Simulation summary

We ran GGA-PBEsol on LaLuAl$_2$O$_6$ (Fm$\bar{3}$m) and found that its ΔE$_f$ is -3.32 eV atom⁻¹.